| crystal | space group | case | method | result |
|---|---|---|---|---|
| orthorhombic InSbS4 | No. 74 | (0 1 0) facet, half a plane of SbS2 termination above S | DFT-r2SCAN | ESS − EV (filled surface states) 0.46 eV; tensile surface stress τ averaged over in-plane directions 0.0 N/m |
| trigonal LaInTeO6 | No. 163 | (10-12) facet, O termination above 2 O | DFT-r2SCAN | ESS − EV (filled surface states) 0.50 eV; depth of empty surface states below the conduction band minimum 0.52 eV; tensile surface stress τ averaged over in-plane directions 1.0 N/m |
| tetragonal SrMnSbF | No. 129 | (1 0 1) facet, Sb termination above MnF | DFT-r2SCAN | ESS − EV (filled surface states) 0.49 eV; tensile surface stress τ averaged over in-plane directions 0.3 N/m |
| cubic CoSbS | No. 198 | (2 1 0) facet, Co termination above Sb2S2 | DFT-r2SCAN | ESS − EV (filled surface states) 0.13 eV; depth of empty surface states below the conduction band minimum 0.18 eV; tensile surface stress τ averaged over in-plane directions 0.0 N/m |
| monoclinic RbCrO3Cl | No. 14 | (1 0 -1) facet, Cl termination above half a plane of O, Cr (out of CrO), Rb (out of RbO), O (out of RbO), O (out of CrO), Cl, half a plane of O and CrO | DFT-r2SCAN | ESS − EV (filled surface states) 0.45 eV; tensile surface stress τ averaged over in-plane directions 0.1 N/m |
| BiI3-type FeCl3 | - | (10-14) facet, Cl termination above FeCl2 | r2SCAN+U+rVV10 | ESS − EV (filled surface states) 0.19 eV; tensile surface stress τ averaged over in-plane directions -0.1 N/m |
| monoclinic NiP4O11 | No. 14 | (0 1 0) facet, O termination above O and O | r2SCAN+U | ESS − EV (filled surface states) 0.68 eV; depth of empty surface states below the conduction band minimum 1.28 eV; tensile surface stress τ averaged over in-plane directions 0.2 N/m |
| InCrF6 | R-3 | (01-12) surface, ending in F over 2 F | r2SCAN+U | ESS − EV (filled surface states) 0.82 eV; depth of empty surface states below the conduction band minimum 0.14 eV; tensile surface stress τ averaged over in-plane directions 0.4 N/m |
| PbTi2O6 | C2/m | (010) surface, ending in PbTi2O6 over PbTi2O6 | DFT-r2SCAN | ESS − EV (filled surface states) 0.15 eV; depth of empty surface states below the conduction band minimum 0.41 eV; tensile surface stress τ averaged over in-plane directions 1.7 N/m |
| orthorhombic CsLiCdP2O7 | No. 26 | (1 1 0) facet, 2 Cs termination above O | DFT-r2SCAN | ESS − EV (filled surface states) 0.43 eV; depth of empty surface states below the conduction band minimum 0.31 eV; tensile surface stress τ averaged over in-plane directions -0.1 N/m |
| heterosite FePO4 | - | (1 1 0) facet, half a plane of O termination above Fe, half a plane of O and P | r2SCAN+U | ESS − EV (filled surface states) 0.50 eV; depth of empty surface states below the conduction band minimum 0.19 eV; tensile surface stress τ averaged over in-plane directions -0.8 N/m |
| Cd4Te3S | Pmn21 | (010) surface, ending in Cd2Te2 over CdS | r2SCAN+rVV10 | ESS − EV (filled surface states) 0.13 eV; tensile surface stress τ averaged over in-plane directions 0.3 N/m |